Simulation summary

| compound | space group | theory | remark | energy of mixing ΔE_mix (reference states: Hf₂Fe₂IrRhAl₂ and Hf₂Fe₂IrRhIn₂, both in space group P4̄m2) [meV atom⁻¹] |
|---|---|---|---|---|
| ordered Hf₂Fe₂IrRhAl₁.₅In₀.₅ | Fmm2 | rev-vdW-DF2 | doubtful: it includes the strain energy of another functional's geometry | 4.480 |
| ordered Hf₂Fe₂IrRhAl₀.₅In₁.₅ | Fmm2 | HSE06 | - | 2.374 |